crystal  symmetry  theory  result
LaNiN3  C2/m  r2SCAN meta-GGA  ⟨V_Bader⟩(La) 21.8 Å^3; ⟨V_Bader⟩(Ni) 15.4 Å^3; ⟨V_Bader⟩(N) 14.2 Å^3
double perovskite Sr2FeIrO6  P21/c  r²SCAN+U  ⟨V_Bader⟩(Sr) 15.6 Å^3; ⟨V_Bader⟩(Fe) 7.3 Å^3; ⟨V_Bader⟩(Ir) 10.8 Å^3; ⟨V_Bader⟩(O) 12.1 Å^3
MgTiZn4  Pmmm  r2SCAN meta-GGA  ⟨V_Bader⟩(Mg) 6.1 Å^3; ⟨V_Bader⟩(Ti) 12.1 Å^3; ⟨V_Bader⟩(Zn) 18.8 Å^3
barium yttrium tantalate (Ba2YTaO6)  C2/m  r2SCAN meta-GGA  ⟨V_Bader⟩(Ba) 22.9 Å^3; ⟨V_Bader⟩(Y) 11.9 Å^3; ⟨V_Bader⟩(Ta) 8.9 Å^3; ⟨V_Bader⟩(O) 14.1 Å^3
HfZrPt4Zn2  P4/mmm  r2SCAN meta-GGA  ⟨V_Bader⟩(Hf) 11.9 Å^3; ⟨V_Bader⟩(Zr) 12.2 Å^3; ⟨V_Bader⟩(Pt) 20.0 Å^3; ⟨V_Bader⟩(Zn) 11.9 Å^3
ScZrIr6  P4/mmm  r2SCAN meta-GGA  ⟨V_Bader⟩(Sc) 8.7 Å^3; ⟨V_Bader⟩(Zr) 10.8 Å^3; ⟨V_Bader⟩(Ir) 17.1 Å^3
MgTi11O20  Pm  r²SCAN+U  ⟨V_Bader⟩(Mg) 4.7 Å^3; ⟨V_Bader⟩(Ti) 7.8 Å^3; ⟨V_Bader⟩(O) 14.3 Å^3
LaHoS3  P21/m  r2SCAN meta-GGA  ⟨V_Bader⟩(La) 20.5 Å^3; ⟨V_Bader⟩(Ho) 15.2 Å^3; ⟨V_Bader⟩(S) 27.6 Å^3
La4GeBi2Se  P2/m  r²SCAN+rVV10  ⟨V_Bader⟩(La) 24.6 Å^3; ⟨V_Bader⟩(Ge) 38.4 Å^3; ⟨V_Bader⟩(Bi) 45.1 Å^3; ⟨V_Bader⟩(Se) 35.8 Å^3
CaMnTeO6  P312  r²SCAN+U  ⟨V_Bader⟩(Ca) 12.3 Å^3; ⟨V_Bader⟩(Mn) 6.7 Å^3; ⟨V_Bader⟩(Te) 8.5 Å^3; ⟨V_Bader⟩(O) 14.1 Å^3
Nd2Ni5B4  C2/m  r2SCAN meta-GGA  ⟨V_Bader⟩(Nd) 18.1 Å^3; ⟨V_Bader⟩(Ni) 12.8 Å^3; ⟨V_Bader⟩(B) 8.8 Å^3
Y2SeF4  R-3m  r2SCAN meta-GGA  ⟨V_Bader⟩(Y) 12.5 Å^3; ⟨V_Bader⟩(Se) 30.4 Å^3; ⟨V_Bader⟩(F) 11.2 Å^3